compound & functional & remark & Em of the P–vacancy complex on Ru sites, ∥ [1-210] [eV] & Em of the P–vacancy complex on Ru sites, ∥ [30-3-2] [eV] & energy barrier for P interstitial or interstitialcy migration along [1-210] [eV] & energy barrier for P interstitial or interstitialcy migration along [30-3-2] [eV] \\
\hline
grain-boundary diffusion of P along the (10-13)[1-210] symmetric tilt boundary of hcp Ru & DFT-PBEsol & the same calculation in r2SCAN missed its lab check & 1.93 & 2.86 & 2.64 & 3.98 \\